Computed values

zircon-type yttrium orthoarsenate (I41/amd) by PBEsol → energy of formation -2.4 eV/atom
La4Al4SeS (C2/m) by PBEsol+D3(BJ) (remark: doubtful: it includes the strain energy of another functional's geometry) → energy of formation -1.1 eV/atom
orthorhombic Rb2MgI3Cl (Immm) by r2SCAN+D3(BJ)-ATM → energy of formation -1.9 eV/atom
monoclinic WVN (P2/m) by r2SCAN → energy of formation -0.6 eV/atom
Pt5InGe (P4/mmm) by PBEsol → energy of formation -0.4 eV/atom
Sr4S3Se (Pm-3m) by PBEsol → energy of formation -2.2 eV/atom
monoclinic ordered AuTe0.5S1.5 (Cc) by r2SCAN → energy of formation 0.0 eV/atom
Hg5Se3Te2 (Imm2) by HSE06 → energy of formation -0.3 eV/atom
tetragonal Zr2Ti2PbP (I4mm) by PBEsol → energy of formation -0.7 eV/atom
In2Ga5N4As3 (Cm) by PBEsol → energy of formation -0.1 eV/atom
tetragonal ZnInGaTe4 (I-4) by HSE06 → energy of formation -0.5 eV/atom
LuZrPSe (R3m) by r2SCAN → energy of formation -1.7 eV/atom
orthorhombic Mg4MnRu3Al4 (Immm) by MACE-MPA-0 (machine-learned potential) → energy of formation -0.2 eV/atom
hexagonal NaTaSe2 (P-6m2) by SCAN (remark: doubtful: it includes the strain energy of another functional's geometry) → energy of formation -1.0 eV/atom
rhombohedral Cd2Mg2S3Se (R3m) by PET-OMat-S+D3(BJ) (machine-learned potential) → energy of formation -1.0 eV/atom
monoclinic C2S (Ca2SiO4) (C2/c) by PBEsol → energy of formation -3.1 eV/atom; vs experimental value: Ca2SiO4 (phase not stated): formation enthalpy = -2307.5 kJ/mol (single crystal, 298 K)